Formula; Symmetry; Case; Functional; Remark; Result; experiment
In2BiTe; #123; (110)-oriented surface; r2SCAN+rVV10; -; work function 4.4 eV; -
Hg2PoTe; #65; -; r2SCAN+rVV10; -; volume 38 Å³ per atom; -
Ir2Ga3; #60; -; r2SCAN, from the Fermi surface; -; mean plasma frequency 2.53 eV; -
Ac2Sb3S2; Cmcm; -; r2SCAN; -; formation energy -1.5 eV per atom; -
LuB12; #225; -; r2SCAN; -; "density 4.91 g/cm³; energy above competing phases -28 meV/atom; cohesive energy 6.31 eV/atom; states at Fermi level 0.07 per eV per atom"; density 4.868 g/cm³ (UB12 type, powder, X-ray density)
Sn23O44; #12; (100)-oriented surface; r2SCAN; -; ionization energy 5.5 eV; -
TiSi39C40; #8; -; HSE06; -; theoretical band gap 2.9 eV; -
MgCd7Te16; P-4; -; r2SCAN+rVV10; -; formation energy -0.3 eV per atom; -
CuH; F-43m; -; HSE06+D3; -; theoretical band gap 1.4 eV; -
Y3AlC; #221; -; r2SCAN; -; volume 23 Å³ per atom; -
Zn3GaO4; #121; -; anisotropic Eliashberg theory in r2SCAN; -; superconducting temperature by anisotropic Eliashberg theory in r2SCAN, with any correction for spin-orbit coupling 0.0 K; -
CaMg2Bi2; P-3m1; -; HSE06; -; theoretical band gap 1.1 eV; -
CsSn2Cl6; Fm-3m; -; G₀W₀@r2SCAN; -; "narrowing of the bands at the Fermi level by G0W0 from r2SCAN -13 %; occupied bandwidth by G0W0 from r2SCAN 9.13 eV; quasiparticle weight Z at the Fermi level by G0W0 from r2SCAN 0.65"; -
Zn3FeB6O13; #8; -; r2SCAN+U; the magnetic order is undecided; "largest atomic moment 3.35 μB; magnetisation 0.22 T; lead of parallel spins over the best other order 0.0 meV per magnetic atom"; -
Cs8Pt; #87; -; r2SCAN; -; "largest atomic moment 0.02 μB; magnetisation 0.00 T; size of the spin polarisation at Fermi level 0.00 %"; -
PtI2; Pnnm; temperature: 300; r2SCAN+rVV10; -; "lattice thermal conductivity in its best direction at 300 K by the Boltzmann equation in r2SCAN 5.71 W/(m K); mean lattice thermal conductivity with one isotope of each element at 300 K by the Boltzmann equation in r2SCAN 2.15 W/(m K); share of the heat-carrying phonons' scattering that is by four-phonon collisions at 300 K by the Boltzmann equation in r2SCAN 28.1 %; free path beyond which half of the heat is carried at 300 K by the Boltzmann equation in r2SCAN 11.4 nm; lattice thermal conductivity along a at 300 K by the Boltzmann equation in r2SCAN 0.36 W/(m K); lattice thermal conductivity along b at 300 K by the Boltzmann equation in r2SCAN 0.36 W/(m K)"; -
CuZnVO4; #20; -; r2SCAN+U; -; bulk modulus 72 GPa; -
Mg2Ti3WN6; #160; -; r2SCAN; -; magnetic moment 0.0 μB per atom; -
Sc2ZnB6; #166; -; r2SCAN; -; volume 10 Å³ per atom; -
ZnWMoN4; #160; -; HSE06; -; theoretical least direct gap 2.21 eV; -
CuHg2AlTe4; #82; temperature: 300; r2SCAN; -; lattice thermal conductivity along c at 300 K by the Boltzmann equation in r2SCAN 1.17 W/(m K); -
Cd2Si2AsP3; C2; -; r2SCAN's bands fitted to HSE06's (with spin-orbit coupling); -; band gap of the bands used, in HSE06 with spin-orbit coupling 1.90 eV; -
Fe2O3; #12; -; r2SCAN+U; -; "density 4.85 g/cm³; energy above competing phases 46 meV/atom"; Fe2O3 (hexagonal, R-3c): density 5.24 g/cm³
Cs3TaNb2O6F6; #7; -; r2SCAN; -; "shear modulus 26 GPa; Young's modulus 68 GPa"; -